Compound, Case, Functional, Remark, "Bader charge transfer from defect to electrode, in electrons gained by the electrode", Bader charge of the Mg atom [e]
Mg-for-Hf substitution in the TiN(001)/a-HfO₂/TiN(001) stack (excess O: 5.2 nm⁻²), "3.1 Å from the electrode's outer plane at interface 1, in the amorphous HfO2, at a site bonded to 1 N + 7 O, 8.6×10¹³ per cm²", GGA-PBEsol, one site in one model, -0.66, 1.74